Simulation summary

BiSb3S3Te3, sheet / PBEsol (remark: doubtful) / IP 5.30 eV
roquesite (CuInS2), (110) slab, 9.7-Å-thick slab / PBE / IP 5.09 eV; vs observed: CuInS2 (I-42d): ionisation energy 5.05 eV
(100) polar orthorhombic HfO2 surface (Pca2_1, #29), 7.8-Å-thick slab / LDA (remark: doubtful: a label or description may not fit the structure that was computed) / IP 7.53 eV
trigonal SnSSe (P-3m1, #164), 2D form, 3-layer stack / LDA (remark: doubtful) / IP 6.42 eV
trigonal WSSe (P-3m1, #164), 2D form, layer count 1 / vdW-DF-cx (remark: doubtful) / IP 5.88 eV
(001) tetragonal AlSc2N3 surface (I4/mmm, #139), 13.1-Å-thick slab / LDA / IP 3.37 eV
(10-10) trigonal ordered Cs0.5Rb0.5Cl surface (P-3m1, #164), 8.0-Å-thick slab / PBE / IP 6.24 eV
MoSeTe (P3m1), sheet, 2 layers / HSE06 (remark: doubtful) / IP 5.85 eV
(11-20) rhombohedral ordered NaCl0.5Br0.5 surface (R-3m, #166), 10.4-Å-thick slab / PBE / IP 6.03 eV
rhombohedral Sb2SeTe2 (R3m, #160), 2D form, 2-layer stack / HSEsol (remark: doubtful) / IP 5.74 eV
AgBiPCl, 2D form, +1% in-plane biaxial strain / BLYP (remark: doubtful) / IP 3.69 eV
(110) tetragonal ordered Sn0.25Si0.25Ge0.5 surface (I-42d, #122), 4.1 Å thick hydrogen-passivated film / HSE06@PBE / IP 5.30 eV
InBP2 (R3m), (11-20) surface, 3.6 Å film / PBE+D3(BJ) / IP 5.37 eV
(100) theta-Al2O3 surface, 17.2-Å-thick slab / PBE+D3(BJ) / IP 7.04 eV
AlB3N2P2 (Cm), (010) surface, 7.6 Å film / PBE+D3 / IP 5.00 eV
(10-10) 2H-SiC surface, 13.4 Å thick hydrogen-passivated film / WC / IP 4.91 eV
zinc-blende InSb (F-43m), (110) surface, 9.2 Å film / PBEsol / IP 4.58 eV; vs observed: ionisation energy 4.77 eV (single crystal, (110) face, 300 K, p-type, 5e14 cm-3, photoelectric emission)
Ca3CdO4 (P4/mmm), (110) surface, 11.9 Å film / HSE06 / IP 4.90 eV
trigonal Sn4TeS3Se4 (P3m1, #156), 2D form, 2-layer stack / PBE+D3(BJ) / IP 5.83 eV
(100) orthorhombic GeZrO4 surface (Cmmm, #65), 9.9-Å-thick slab / HSE06@PBE / IP 8.82 eV
(11-20) trigonal ordered AlP0.5As0.5 surface (P3m1, #156), 11.9-Å-thick slab / PBEsol / IP 5.50 eV
monoclinic Sn3S2Se4 (C2/m, #12), 2D form, 2-layer stack / PBE+D3(BJ) / IP 5.92 eV
GeSiO4 (Cmmm), (010) surface, 6.1 Å film / MS2 / IP 8.22 eV
MoO3-II, 2D form, 2-layer stack / rev-vdW-DF2 / IP 8.68 eV; vs observed: MoO3 (Pnma): ionisation energy 9.5 eV
(001) monoclinic Hg2P3Cl surface (C2/c, #15), 3.7-Å-thick slab / PBEsol / IP 5.35 eV
(100) orthorhombic ordered Hf0.5Ti0.5O2 surface (Pmma, #51), 3.9-Å-thick slab / PBE / IP 7.12 eV
(110) zinc-blende CuCl surface (F-43m, #216), 3.8-Å-thick slab / PBEsol / IP 4.74 eV
(11-20) α-GeTe surface (R3m, #160), 10.4-Å-thick slab / HSE06@PBE / IP 4.94 eV
rhombohedral Bi2Te2Se (R3m, #160), 2D form, 2-layer stack / LDA (remark: doubtful) / IP 4.84 eV
(100) tetragonal Al3Sb2P surface (I-4m2, #119), 10.6-Å-thick slab / PBE / IP 4.81 eV
ordered BiBr2.5Cl0.5, 2D form / r2SCAN (remark: doubtful) / IP 7.62 eV
(11-20) trigonal GaAlAsSb surface (P3m1, #156), 8.5-Å-thick slab / LDA / IP 5.28 eV